## F-modified Mo(110) (7.2 F nm⁻² added to the bare surface), recoil ejection of MoF from the surface, MoF incl. shared ligands, outward surface-normal kick, 10 Mo-Mo, 1 Mo-F, 2 F-Mo surface bonds, Mo 1.40 Å below the top atom, 0.84 nm² cell, 0 K
r2SCAN molecular dynamics results
remark: not checked against measurements
estimated asymptotic outward kinetic energy of MoF for an initial recoil energy of 9.206 eV: 0.07 eV
estimated asymptotic outward kinetic energy of MoF for an initial recoil energy of 9.712 eV: 0.54 eV
estimated asymptotic outward kinetic energy of MoF for an initial recoil energy of 12.38 eV: 3.23 eV